First-principles data

Q: What does r2SCAN+rVV10//rev-vdW-DF2 give for SiCl2CH3* → CH3* + SiCl2* on Ru(0001) (remark: not checked against measurements)?
A: The reaction energy relative to isolated adsorbed species, without coadsorbate interactions is -0.10 eV.